{"compound": "ordered Zr0.25Ti0.75Li", "space_group": "I4mm, no. 107", "method": "PET-OMat-S (machine-learned potential)", "bulk modulus B0 [GPa]": 30}